Ag2ZnSiS4 (space group Pc), -3% uniaxial strain along [001] / HSE06 / lowest q = 0 optical phonon frequency ν_opt (minus sign if imaginary) 37.70 1/cm
ordered Mg0.5Hg0.5Se0.75Te0.25 (space group R3m), (11-20) in-plane biaxial strain of +2% / MACE-MPA-0 (machine-learned potential) / volume per atom 31.6 Å³ per atom
TiRhPtAu (space group Pmmm) / PET-OMAD-S (machine-learned potential) / volume per atom 14.9 Å³ per atom
ordered Cd2Se0.5S0.5Po (space group I-4) / rVV10 / enthalpy of mixing ΔH_mix from the I-42d end members Cd2SPo and Cd2SePo 0.525 meV per atom